Crystal	Space group	System	Theory	Remark	Result
complex formed by AlCl₃ and SiH₃N(CH₃)₂ in the gas phase before they exchange ligands to produce Al(N(CH₃)₂)Cl₂ and SiH₃Cl	-	calculated as a singlet	PBE0-D3(BJ)//ωB97X-D3(BJ)	not checked against measurements	enthalpy at 298 K relative to the separated reactants -155.6 kJ/mol
gaseous Y(NH2)⁺	-	doublet, cation of: amidoyttrium	ωB97X-D3(BJ)	-	Y-N distance 2.017 Å
O vacancy near the interface of amorphous HfO₂ on one-layer MoS₂	-	1.1 Å into the amorphous HfO2 from interface 1, total charge +2, reaction: H in the O vacancy + H on a nearby anion → the vacancy + H2	HISS	one path at one site in one model; may include a change elsewhere in the stack; the reactants have a lower arrangement; not checked against measurements	forward barrier 1.27 eV; reaction energy (final less initial state) 0.00 eV
cristobalite-like GeSe2	I-42d	H on Se's site	r2SCAN+rVV10 with HSE06 band edges	this method missed its lab check	transition level above valence band (+1/0) 0.74 eV; transition level below conduction band (+1/0) 1.63 eV; transition level above valence band (0/-1) 0.99 eV; transition level below conduction band (0/-1) 1.38 eV
unsupported 3-cation-layer slab model of the brookite TiO₂ (001) surface	-	9.2 x 5.4 x 5.1 Å reference cell for hkl, uncovered surfaces	r2SCAN+rVV10	not checked against measurements; it may have no barrier to the lower form; only metastable	mean bond length in cation layer 1 (counted from the surface, mean of both faces) 1.876 Å; mean bond length in cation layer 2 (counted from the surface, mean of both faces) 1.950 Å
gaseous CH3CO	-	name: acetyl radical	ωB97M-V//ωB97X-D3(BJ)	-	C 2p share of the extra electron's orbital in the relaxed anion 37 %; O 2p share of the extra electron's orbital in the relaxed anion 29 %; C 2s share of the extra electron's orbital in the relaxed anion 17 %; H 1s share of the extra electron's orbital in the relaxed anion 6 %; share of the extra electron's orbital in the relaxed anion that lies outside the free atoms' occupied shells 12 %; root-mean-square radius of the extra electron's orbital in the relaxed anion 1.8 Å
polar orthorhombic (Pca21) HfO₂ with La on 3.12% of the cation sites and F on 1.56% of the anion sites	-	zero stress, one Hf₃₁LaO₆₃F special quasirandom structure (SQS)	LDA	not checked against measurements	computed band gap (counting any defect levels) 4.25 eV
aqueous cleavage of the Si-Cl bond of Si(OSiH3)(OH)2-Cl (a cluster model of SiO2 with leftover Cl) by water (helped by HF)	-	3 extra explicit H2O, [etchant] = 1 M, associative pathway	DLPNO-CCSD(T)/CBS//B3LYP-D4 plus ωB97M-V/SMD solvation	this method missed its lab check	Gibbs energy of the reactant complex relative to the separated reactants (25 °C) 23.1 kJ/mol; Gibbs energy of the first transition state relative to the separated reactants (Si-O forms and H transfer, 25 °C) 54.8 kJ/mol; Gibbs energy of the intermediate relative to the separated reactants (adduct, 25 °C) 38.5 kJ/mol; Gibbs energy of the second transition state relative to the separated reactants (Si-Cl breaks and H transfer, 25 °C) 41.7 kJ/mol; Gibbs energy of the product complex relative to the separated reactants (25 °C) -2.8 kJ/mol
cubic TiC	-	-	PBEsol + Boltzmann transport	the same calculation in r2SCAN missed its lab check	phonon-limited resistivity at 295 K 12.1 μΩ cm; phonon-limited resistivity at 373 K 18.1 μΩ cm; phonon-limited resistivity at 673 K 39.2 μΩ cm
CH₃OH on Al/Ir-terminated IrAl(110)	-	-	rev-vdW-DF2	this method missed its lab check on binding energies	harmonic free energy of adsorption at 10 Pa (200 °C) 0.41 eV; harmonic free energy of adsorption at 10 Pa (300 °C) 0.64 eV; harmonic free energy of adsorption at 10 Pa (400 °C) 0.88 eV
cubic Rh	Fm-3m	free-standing 1.76 nm thick (111) film, 8 atomic layers thick, top surface covered by an ordered nitrogen overlayer at 8 atoms nm⁻²	PBEsol on rescaled r2SCAN geometries	not checked against measurements; for the clean film: the relaxation wasn't fully converged	adsorption energy per N atom (against ½ N2, negative if bound, without zero-point energy) -0.18 eV
loss of one H atom from adsorbed NH₂CH₂CH₂NH to the Al/Ni-terminated NiAl(110) surface, leaving NH₂CH₂CH₂N* and H*	-	-	RPBE//rev-vdW-DF2	-	activation barrier from the adsorbed reactant 1.06 eV
formation of the NH₃⁺/SiCl⁻ ion pair in electron collisions with free SiCl(NH₃) molecules	-	-	PBE0-D3(BJ)//ωB97X-D3(BJ)	not checked against measurements	thermochemical threshold energy at 0 K 9.67 eV
orthorhombic Cd₂PdSr	Cmcm	structure optimized with r2SCAN, axes chosen so that b > c > a	r2SCAN	-	product ρλ of resistivity and mean free path (constant mean free path, along a) 14.3 ×10⁻¹⁶ Ω m²; product ρλ of resistivity and mean free path (constant mean free path, along b) 25.2 ×10⁻¹⁶ Ω m²; product ρλ of resistivity and mean free path (constant mean free path, along c) 12.0 ×10⁻¹⁶ Ω m²; product ρλ of resistivity and mean free path (constant mean free path, from the conductivity's mean over directions) 15.5 ×10⁻¹⁶ Ω m²
(2×1)-reconstructed Si(100) surface with each dimer atom capped by one Cl	-	O atom (bonded to 2 Si of the surface) of reacted H2O2 (split into H2O (with no bond to the surface) and O (on Si)), coverage = 0.85/nm2	PBEsol ΔSCF on r2SCAN+rVV10 geometries	other products may be lower	core-level O 1s binding energy (from the vacuum level of the adsorbate-free surface, calibrated to one measured line) 536.98 eV
gas-phase electron-impact dissociative ionization e + ZrCl(NH₂)₃ → ZrCl(NH₂)₂⁺ + NH₂ + 2e	-	-	CCSD(T)//ωB97X-D3(BJ)	not checked against measurements	thermochemical threshold energy at 0 K 10.75 eV
TiSi2	Fddd	Si on Ti's site, with a the shortest axis and c the longest	LAK + defect scattering theory	not checked against measurements	residual resistivity in the dilute limit (averaged over directions) 21.7 μΩ cm per at.%
freestanding ZrO₂ membrane with (100) faces and 8 cation layers, derived from the tetragonal P42/nmc polymorph	-	orientation given for a 3.6 × 3.6 × 5.2 Å bulk cell, each surface carrying 1 adsorbed HF per 37 Å²	one-shot HSE06 on r2SCAN+rVV10 orbitals and geometries	this method missed its lab check; sensitive to the arrangement of H; the k-mesh can miss a band edge	ionisation energy (from the bulk band edge, mean of both faces) 8.40 eV
cubic RuSi	Pm-3m	(100) surface, outer planes as cut: Ru/Si/Ru/Si at depths of 0.0/1.5/2.9/4.4 Å	optB88-vdW//rev-vdW-DF2	not checked against measurements	surface energy (at mid-range chemical potentials) 2.85 J/m²
a-InGaZnO₄ cooled at a rate of 3 × 10¹² K/s	-	Ga atom (bonded to 5 O; 3.17 Å from the defect) at an O vacancy holding one H (charge +1; as H on metal; the missing O was bonded to 3 In and 1 Zn; nearest metals In at 2.1 Å, In at 2.1 Å, In at 2.5 Å, Zn at 2.7 Å and Ga at 3.1 Å)	r2SCAN	such values missed their lab check; a learned potential made the glass	quadrupole coupling C_Q of ⁷¹Ga -16.1 MHz; field-gradient asymmetry η 0.72
GaN	-	Ir_Ga defect, charge state +2, free-carrier scattering neglected, directionally averaged	r2SCAN + T-matrix and Boltzmann transport	this method missed its lab check on dopants that give free carriers; the defect's scattering is probably a little low	lattice thermal conductivity at 300 K (1e17 defects/cm³) 239 W/(m K); lattice thermal conductivity at 300 K (1e18 defects/cm³) 229 W/(m K); lattice thermal conductivity at 300 K (1e19 defects/cm³) 179 W/(m K); lattice thermal conductivity at 300 K (1e20 defects/cm³) 84.9 W/(m K); lattice thermal conductivity at 300 K (1e21 defects/cm³) 28.3 W/(m K)
single gas-phase pair of neutral Be and Sr atoms	-	lowest-energy state found, with respect to the isolated atoms	scalar-relativistic r2SCAN	not checked against measurements	interaction energy (0.35 Å apart) 959.8 eV; interaction energy (0.4 Å apart) 691.0 eV; interaction energy (0.45 Å apart) 505.6 eV; interaction energy (0.5 Å apart) 377.5 eV; interaction energy (0.6 Å apart) 224.5 eV; interaction energy (0.7 Å apart) 143.0 eV
a-Al₂O₃ with 7.2 OH groups per nm² after chemisorption of Ru(DMBD)(CO)₃ as Ru(DMBD)(CO)₂* with loss of CO	-	reaction Ru(dmbd)(CO)2* + H2 → Ru(dmbd)(CO)(H2)* + CO (with the co-reactant's H-H bond parted), surface cell area 1.11 nm²	ωB97M-V//r2SCAN+rVV10	not checked against measurements; one patch of a glass that a learned potential made; the slab has a lower form	activation barrier (from the adsorbed state) 1.39 eV; transition-state energy (relative to the separated reactants) 1.27 eV; reaction energy (from the separated reactants to the adsorbed products) 0.73 eV; reaction energy (from the separated reactants to the separated products) 1.05 eV; desorption energy of the gaseous product 0.32 eV
amorphous SiO₂ surface with 4.1 OH groups per nm²	-	band of the bend of OH bonded to Si (mixed with the Si-O stretch of OH bonded to Si; motion of the slab's own bonds; the 3rd highest in wavenumber of 3 such; one mode per cell) at the reacting site after the step O-H* + SiH3(NiPr2) → O-SiH3* + HNiPr2, 1.5 nm² surface cell	r2SCAN+rVV10	such values missed their lab check in r2SCAN+rVV10; one small patch, and a learned potential made the glass; the product may have lower forms; less sure, as it couples to atoms that were held	harmonic wavenumber 877 cm-1
bare monoclinic-phase HfO₂ (-111) substrate	-	surface Hf atom (bonded to 6 O, and to N of the adsorbate; 0.8 Å below the adsorbate-free surface's top heavy atom; one of 2 alike) beside intact adsorbed HfCp(NMe2)3, coverage = 0.76/nm2	PBEsol ΔSCF on r2SCAN+rVV10 geometries	its lab check passed, but had no case like this; its calibration, in a metal, may not carry over; less sure for a transition metal in a compound	core-level Hf 4f7/2 binding energy (from the vacuum level of the adsorbate-free surface, calibrated to one measured line) 21.01 eV
bare Ru(0001) versus amorphous Si2N2O with 1.7 NH2, 3.4 OH and 3.4 NH per nm²	-	initial uptake of tricarbonyl(trimethylenemethane)ruthenium after the inhibitor (dimethylamino)trimethylsilane (100 Pa; a full layer wherever it stays), P_prec = 10 Pa	transition-state theory on optB88-vdW//r2SCAN+rVV10 (no better than guessing on published processes)	r2SCAN+rVV10 missed its lab check on sticking probabilities; first steps on ideal surfaces, not a film's selectivity; one patch of a glass that a learned potential made; the slab has a lower form; this approach missed its lab check on selectivity; uptake on Ru(0001) is rough; uptake on Si2N2O is rough	log10 of the uptake rate on Ru(0001) over that on Si2N2O (150 °C) 15.3; log10 of the uptake rate on Ru(0001) over that on Si2N2O (250 °C) 12.1; log10 of the uptake rate on Ru(0001) over that on Si2N2O (350 °C) 9.9
rearranged form of fluorinated β-Ga2O3(010), with terminal F and bridging F, after adsorbing 1.5 HF per nm²	-	reaction HF(g) → HF(surface, split or whole), 1.37 nm² cell	rev-vdW-DF2//r2SCAN+rVV10	not checked against measurements; a rebuilt layer, which a real surface needn't reach	mean reaction energy (from zero up to this coverage) -0.85 eV; mean reaction energy (from 0.7 per nm² up to this coverage) -0.86 eV
the gas-phase dissociative ionization e⁻ + SnMeF2 → SnF2 + CH3⁺ + 2 e⁻	-	-	CCSD(T)//ωB97X-D3(BJ)	not checked against measurements	thermochemical threshold energy at 0 K 10.52 eV
gaseous B(PH3)	-	name: (phosphine)boron	r2SCAN-D4//ωB97X-D3(BJ)	a ground state's spin is unsure	electronic energy of the quartet relative to the doublet -0.05 eV
gas-phase reaction V(SiH₃)₃⁻ → V(SiH₃)₂ + SiH₃⁻	-	-	ωB97M-V//ωB97X-D3(BJ)	not checked against measurements	dissociation energy at 0 K 2.83 eV
clean Co(0001) surface	-	surface Co atom (bonded to 9 Co, and to O and C of the adsorbate; 0.1 Å above the adsorbate-free surface's top heavy atom; one of 2 alike) beside the adsorbed product of the step Ru(dmbd)(CO)3 → Ru(dmbd)(CO)2* + CO* (dmbd = 2,3-dimethylbutadiene), coverage = 1.19/nm2	PBEsol ΔSCF on r2SCAN+rVV10 geometries	its lab check passed, but had no case like this; the product may have lower forms; about the mean of a spin-split line	core-level Co 2p3/2 binding-energy shift (relative to the substrate's own line) -0.10 eV
the reaction CNH2* → NH2* + C* on N-terminated ε-TaN(10-11)	-	-	harmonic transition-state theory on rev-vdW-DF2	this method missed its lab check on barriers	log10 of the forward rate constant in s⁻¹ (200 °C) 2.0; log10 of the forward rate constant in s⁻¹ (300 °C) 4.0; log10 of the forward rate constant in s⁻¹ (400 °C) 5.4; log10 of the backward rate constant in s⁻¹ (300 °C, per site at unit coverages) -2.1